Simulation summary

IrAl3 (P63/mmc), Na3As-type structure, in tension along [10-10], other stresses relaxed | DFT (r2SCAN) | shortest Ir-Al distance (among the unstrained crystal's neighbours, at the highest stress) 2.54 Å | longest Ir-Al distance (among the unstrained crystal's neighbours, at the highest stress) 3.41 Å | shortest Al-Al distance (among the unstrained crystal's neighbours, at the highest stress) 2.7 Å | longest Al-Al distance (among the unstrained crystal's neighbours, at the highest stress) 2.96 Å